Simulation summary

## bare amorphous HfO2, bis(ethylcyclopentadienyl)ruthenium adsorbed, 1.19 nm² cell, gas at 10 Pa
transition-state theory on rev-vdW-DF2//r²SCAN+rVV10 results
remark: this method missed its lab check on desorption; crowded by its periodic images; one patch of a glass that a learned potential made
log10 θ$_{mol}$,eq (fractional, non-reactive) at 250 °C: -2.5